First-principles data

r2SCAN run on TaRu5 (space group P-62m, no. 189) finished: Ru–Ru nearest-neighbor distance = 2.67 Å, nearest-neighbour bond length d(Ta–Ru) = 2.73 Å
r²SCAN+rVV10 run on C8H20Br2CoO6 (space group P-1, no. 2) finished: Co 3d PDOS per atom integrated over occupied states = 7.3, occupied Co 3d band center relative to the valence band maximum = -1.91 eV, H 1s PDOS per atom integrated over occupied states = 0.6, occupied H 1s band center relative to the valence band maximum = -6.16 eV, C 2p PDOS per atom integrated over occupied states = 2.7, occupied C 2p band center relative to the valence band maximum = -6.23 eV
r2SCAN run on FrBa2Nb3O10 (space group P4/mmm) finished: basal-plane hole effective mass = 1.3 mₑ
r2SCAN run on CeIn2 (space group Imma, no. 74) finished: cell volume per atom = 27.8 Å³ per atom
r2SCAN run on Hf2ON2 (space group P1, no. 1) finished: Hf 5d PDOS per atom integrated over occupied states = 1.9, occupied Hf 5d band center relative to the valence band maximum = -3.45 eV, O 2p PDOS per atom integrated over occupied states = 5.0, occupied O 2p band center relative to the valence band maximum = -4.25 eV, N 2p PDOS per atom integrated over occupied states = 4.2, occupied N 2p band center relative to the valence band maximum = -2.31 eV
r2SCAN run on Sc3Ir2Ga (space group P4/mmm, no. 123) finished: elastic tensor component C11 = 161 GPa, elastic tensor component C12 = 144 GPa, elastic tensor component C13 = 109 GPa, elastic tensor component C33 = 164 GPa, elastic tensor component C44 = 86.0 GPa, elastic tensor component C66 = 81.4 GPa
r2SCAN run on SrRhNpO6 (space group P-31c) finished: basal-plane hole effective mass = 2.8 mₑ, hole mass parallel to the c-axis = 3.0 mₑ
r2SCAN run on Bi2InRhO6 (space group P21/c) finished: cell volume per atom = 13.2 Å³ per atom